Calculated properties

We ran r²SCAN+SOC + Boltzmann transport with a constant mean free path on Na$_{2}$Li$_{5}$Sn$_{4}$ (space group #166) (DFT-r2SCAN optimised crystal structure) (remark: the same calculation in r2SCAN missed its lab check; so anisotropic that a polycrystal's value can lie far from the mean; numerically unsure, as it hardly conducts in one direction) and found that its single-band carrier concentration at 295 K from the absolute value of the mean R$_{H}$ is 2.64 ×10²² cm⁻³.
When TlCu2S2 (space group I4/mmm) (r2SCAN structure) is calculated with LAK + Boltzmann transport with a constant mean free path (remark: the same calculation in r2SCAN missed its lab check; so anisotropic that a polycrystal's value can lie far from the mean), the single-band carrier concentration at 295 K from the absolute value of the mean R$_{H}$ is 1.63 ×10²² cm⁻³ and the Hall mobility μ$_{H}$ at 295 K per nanometer of mean free path is 1.74 cm² V⁻¹ s⁻¹.
We ran r²SCAN+SOC + Boltzmann transport with a constant mean free path on pyrite-type rhodium diselenide (DFT-r2SCAN optimised crystal structure) (remark: the same calculation in r2SCAN missed its lab check) and found that its single-band carrier concentration at 295 K from the absolute value of the mean R$_{H}$ is 2.78 ×10²² cm⁻³ and its Hall mobility μ$_{H}$ at 295 K per nanometer of mean free path is 1.83 cm² V⁻¹ s⁻¹.
We ran r²SCAN + Boltzmann transport with a constant mean free path on La$_{3}$Ni$_{3}$Zn (space group #63) (r2SCAN-relaxed structure, a < b < c) (remark: this method missed its lab check) and found that its single-band carrier concentration at 295 K from the absolute value of the mean R$_{H}$ is 2.55 ×10²² cm⁻³ and its Hall mobility μ$_{H}$ at 295 K per nanometer of mean free path is 1.21 cm² V⁻¹ s⁻¹.
We ran r²SCAN + Boltzmann transport with a constant mean free path on Rh3Se8 (space group R-3) (r2SCAN structure) (remark: this method missed its lab check; so anisotropic that a polycrystal's value can lie far from the mean) and found that its single-band carrier concentration at 295 K from the absolute value of the mean R$_{H}$ is 0.391 ×10²² cm⁻³ and its Hall mobility μ$_{H}$ at 295 K per nanometer of mean free path is 4.35 cm² V⁻¹ s⁻¹.
When LuNiAl2 (space group Cmcm) (r2SCAN structure, axes a < c < b) is calculated with r²SCAN+SOC + Boltzmann transport with a constant mean free path (remark: the same calculation in r2SCAN missed its lab check; so anisotropic that a polycrystal's value can lie far from the mean), the single-band carrier concentration at 295 K from the absolute value of the mean R$_{H}$ is 2.28 ×10²² cm⁻³ and the Hall mobility μ$_{H}$ at 295 K per nanometer of mean free path is 1.63 cm² V⁻¹ s⁻¹.
When titanium tin carbide MAX phase (DFT-r2SCAN optimised crystal structure) is calculated with r²SCAN+SOC + Boltzmann transport with a constant mean free path (remark: the same calculation in r2SCAN missed its lab check; so anisotropic that a polycrystal's value can lie far from the mean), the single-band carrier concentration at 295 K from the absolute value of the mean R$_{H}$ is 4.09 ×10²² cm⁻³ and the Hall mobility μ$_{H}$ at 295 K per nanometer of mean free path is 1.16 cm² V⁻¹ s⁻¹.
When fluorite-type platinum dialuminide (space group #225) (DFT-r2SCAN optimised crystal structure) is calculated with r²SCAN + Boltzmann transport with a constant mean free path (remark: this method missed its lab check), the single-band carrier concentration at 295 K from the absolute value of the mean R$_{H}$ is 12.0 ×10²² cm⁻³ and the Hall mobility μ$_{H}$ at 295 K per nanometer of mean free path is 0.633 cm² V⁻¹ s⁻¹.